Formula & Space group & expt. & Method & Result \\
\hline
ScMg$_{12}$ & I4/mmm & - & r²SCAN & unscreened plasma energy of free electrons 4.52 eV; least unscreened plasma energy over polarisations 4.15 eV; lowest plasmon 10.89 eV; plasmonic quality −ε1/ε2 at 633 nm 1.1; sunlight absorbed by an opaque piece 21 %; daylight through a 10 nm film 17 % \\
C$_{25}$H$_{20}$Cl$_4$O$_8$S$_4$Si & I$\bar{4}$ & - & HSE06 & calculated band gap 4.0 eV \\
La$_2$Fe$_3$Co & R$\bar{3}$m & - & r²SCAN & site moments (La) -0.44 μB; site moments (Co) 1.47 μB; site moments (Fe) 2.71 μB \\
Al(OH)$_2$At·2H$_2$O & C2/c & - & HSE06 & calculated least direct gap 4.59 eV; calculated band gap with spin-orbit coupling 3.79 eV; calculated least direct gap with spin-orbit coupling 3.79 eV \\
CsRbV2Cl8 & R-3 & - & r2SCAN+U+rVV10 & energy above hull 96 meV/atom; density 2.65 g/cm³ \\
Na$_3$Nd(BO$_3$)$_2$ & P2$_1$/c & density = 3.7 g/cm³ (monoclinic, single crystal) & r²SCAN & shear modulus 30.8 GPa; Young's modulus 80.2 GPa; Poisson ratio 0.30; density 3.74 g/cm³; hydrostatic bulk modulus 66.2 GPa; universal anisotropy index 0.98 \\
Cs2Ce2MgSe6 & C2/m & - & r2SCAN+rVV10 & mean Bader basin volume (Cs) 38.6 Å³; mean Bader basin volume (Ce) 19.5 Å³; mean Bader basin volume (Mg) 6.5 Å³; mean Bader basin volume (Se) 39.0 Å³ \\
K$_4$Na$_2$TeO$_6$ & P2$_1$/c & - & r²SCAN & formation energy -1.6 eV/atom \\
Tl$_2$H$_2$Te & R$\bar{3}$m & - & r2SCAN+rVV10 & electron effective mass 0.26 m_e \\
LiCoBO$_3$ & P$\bar{1}$ & - & r2SCAN+U shifted to the HSE06 gap & refractive index at long wavelengths 1.72; electronic permittivity 2.96; refractive index at 589 nm 1.74; birefringence at long wavelengths 0.069; birefringence at 589 nm 0.074; Abbe number 48 \\
BaSnS$_2$ & Pmn2$_1$ & - & r2SCAN+rVV10 & formation energy -1.4 eV/atom \\
C$_{18}$H$_{12}$N$_2$S$_2$ & C2 & - & r2SCAN+rVV10 & electron mass (along b) 2.2 m_e; electron mass (at 5° from the normal to the ab plane) 4.9 m_e; electron mass (at 5° from a) 19 m_e \\
AgCu$_2$SbTe$_4$ & I$\bar{4}$2m & - & r2SCAN+rVV10 & states at the Fermi level 0.12 per eV per atom \\
Y$_2$Ag$_2$Ge$_3$ & Cmcm & - & r²SCAN & interband ε2 (0.5 eV) 34; interband ε2 (0.75 eV) 31; interband ε2 (1 eV) 22; interband ε2 (1.25 eV) 19; interband ε2 (1.5 eV) 20; interband ε2 (2 eV) 22 \\
Hf$_7$ZrO$_{16}$ & P1 & - & r²SCAN & distance to the next valence band 0.04 eV \\
KPb$_2$CuF$_8$ & P$\bar{1}$ & - & HSE06 & calculated least direct gap 1.31 eV; calculated band gap with spin-orbit coupling 1.31 eV; calculated least direct gap with spin-orbit coupling 1.33 eV \\